First-principles data

Formula & Symmetry & Case & Theory & Remark & Result \\
\hline
AgRbO$_2$ & Cmcm, orthorhombic & (100)-oriented surface, film thickness 9.3 Å & r2SCAN meta-GGA & - & electron affinity χ 2.91 eV \\
calcium hafnate & R$\bar{3}$, rhombohedral & (11$\bar{2}$0)-oriented surface, film thickness 11.0 Å & HISS & doubtful: it includes the strain energy of another functional's geometry & surface energy σ 1.42 J/m^2 \\